{"compound": "reduced-density amorphous InGaZnO4 (ρ = 4.75 g cm⁻³)", "system": "Zn atom (with a share of the trapped electrons; neighbours O at 1.96, 2.05 and 2.05 Å; nearest metal In at 2.70 Å; 3.64 Å from the defect) at interstitial H (charge -1; as a hydroxyl; nearest metals Zn at 2.5 Å, In at 2.9 Å, Ga at 3.3 Å, Ga at 3.4 Å and Zn at 3.6 Å)", "method": "LAK on r2SCAN geometries", "remark": "such values missed their lab check; a learned potential made the glass; it may ionize in a larger cell; metals trap two of the electrons, and in HSE06 such forms are almost never as stable as charge +1", "quadrupole coupling C_Q of ⁶⁷Zn [MHz]": 28.6, "field-gradient asymmetry η": 0.27}